* bare (0001)-oriented ruthenium surface, P atom (bonded to 3 Cl, and to Ru of the surface) of intact adsorbed PCl3, coverage 0.99 per nm²: PBEsol ΔSCF on r2SCAN+rVV10 geometries (remark: its lab check passed, but had no case like this; at best metastable, as a reacted form is lower) P 2p3/2 core-level binding energy (CLBE, Fermi-level reference, aligned to one measured peak) 131.31 eV